Computed values

Within r2SCAN+U, inverse spinel CuFe2O4 [Imma] is found to have a single-axis rms displacement u_rms (Cu, 298 K) of 0.073 Å, a single-axis rms displacement u_rms (Fe, 298 K) of 0.068 Å and a single-axis rms displacement u_rms (O, 298 K) of 0.076 Å. Na2CuSbS3 [P2_1/c] was studied in r²SCAN, where its single-axis rms displacement u_rms (Na, 298 K) equals 0.170 Å, its single-axis rms displacement u_rms (Cu, 298 K) equals 0.144 Å, its single-axis rms displacement u_rms (Sb, 298 K) equals 0.110 Å and its single-axis rms displacement u_rms (S, 298 K) equals 0.126 Å. vanadium beryllide [I4/mmm] was studied in r²SCAN, where its single-axis rms displacement u_rms (V, 298 K) equals 0.055 Å and its single-axis rms displacement u_rms (Be, 298 K) equals 0.074 Å. Y2CoGeO6 [P2_1/c] was studied in r2SCAN+U, where its single-axis rms displacement u_rms (Y, 298 K) equals 0.066 Å, its single-axis rms displacement u_rms (Co, 298 K) equals 0.066 Å, its single-axis rms displacement u_rms (Ge, 298 K) equals 0.056 Å and its single-axis rms displacement u_rms (O, 298 K) equals 0.074 Å. Within r²SCAN, Li16Ta2ON8 [R-3] is found to have a single-axis rms displacement u_rms (Li, 298 K) of 0.107 Å, a single-axis rms displacement u_rms (Ta, 298 K) of 0.056 Å, a single-axis rms displacement u_rms (O, 298 K) of 0.077 Å and a single-axis rms displacement u_rms (N, 298 K) of 0.077 Å. TmCoIn5 [P4/mmm] was studied in r²SCAN, where its single-axis rms displacement u_rms (Tm, 298 K) equals 0.081 Å, its single-axis rms displacement u_rms (Co, 298 K) equals 0.087 Å and its single-axis rms displacement u_rms (In, 298 K) equals 0.093 Å. Within r²SCAN, ordered Hf0.5Zr0.5O2 [P2_1/c] is found to have a single-axis rms displacement u_rms (Hf, 298 K) of 0.061 Å, a single-axis rms displacement u_rms (Zr, 298 K) of 0.064 Å and a single-axis rms displacement u_rms (O, 298 K) of 0.076 Å. Within r²SCAN, Rh2Al5 [P6_3/mmc] is found to have a single-axis rms displacement u_rms (Rh, 298 K) of 0.062 Å and a single-axis rms displacement u_rms (Al, 298 K) of 0.082 Å. Within r2SCAN+rVV10, 2H-tantalum diselenide [P6_3/mmc] is found to have a single-axis rms displacement u_rms (Ta, 298 K) of 0.080 Å and a single-axis rms displacement u_rms (Se, 298 K) of 0.084 Å. Within r2SCAN+rVV10, dicalcium nitride [R-3m] is found to have a single-axis rms displacement u_rms (Ca, 298 K) of 0.100 Å and a single-axis rms displacement u_rms (N, 298 K) of 0.102 Å. Cu6TaVS8 [P-4m2] was studied in r²SCAN, where its single-axis rms displacement u_rms (Cu, 298 K) equals 0.117 Å, its single-axis rms displacement u_rms (Ta, 298 K) equals 0.076 Å, its single-axis rms displacement u_rms (V, 298 K) equals 0.077 Å and its single-axis rms displacement u_rms (S, 298 K) equals 0.097 Å. Within r2SCAN+rVV10, Ag3Bi3MnSe8 [R-3m] is found to have a single-axis rms displacement u_rms (Ag, 298 K) of 0.134 Å, a single-axis rms displacement u_rms (Bi, 298 K) of 0.113 Å, a single-axis rms displacement u_rms (Mn, 298 K) of 0.109 Å and a single-axis rms displacement u_rms (Se, 298 K) of 0.125 Å.